With HSE06 hybrid DFT, we obtain for Mg8N4HF3 (R-3m) a calculated band gap of 3.31 eV.

With DFT-LDA, we obtain for TiSiSb (P4/nmm) a calculated band gap of 0.00 eV.

With PBEsol+D3(BJ), we obtain for K2Rb3AuO2Te (Pmm2) a calculated band gap of 1.27 eV.

With rVV10+SOC, we obtain for Mg2Tl (P-62m) a calculated band gap of 0.00 eV.